formula  symmetry  functional  average volume per atom [Å³/atom]
Li2SrRuSi  Cmcm, no. 63  r2SCAN  24.9
Cs4Sb4TeSe4S3  P-1  r2SCAN+rVV10  34.9
HfNi5  P6/mmm  r2SCAN  12.3
Ni2AlSi  Fm-3m, no. 225  r2SCAN  11.2
Cr2VBO6  Pna21, no. 33  r2SCAN  9.3
GaTe3  P-3m1  r2SCAN+D4  32.4
BaSrSn  Pnma, no. 62  r2SCAN+rVV10  40.8
AcP  P63/mmc  HSE06  31.2
Ni6In2C  Fm-3m, no. 225  r2SCAN  11.8
Ni3Sn2Sb  Immm, no. 71  r2SCAN  17.0
Mg3VRh4  Im-3m, no. 229  r2SCAN  14.2
Sb8Se9S3  P-1, no. 2  r2SCAN+rVV10  27.2